Computed values

NaLaTi2O6 (P4/mmm); MACE-MPA-0 (machine-learned potential); bulk modulus: 189 GPa
MgZn (P63/mmc), +2.4% uniaxial strain along [0001]; DFT (PBE); volume: 18 Å³ per atom
ScGa2N3 (No. 156); PET-OMAD-S (machine-learned potential); volume: 12 Å³ per atom
WMoN2 (No. 25), +0.75% uniaxial strain along [100]; PET-OMAD-S (machine-learned potential); volume: 10 Å³ per atom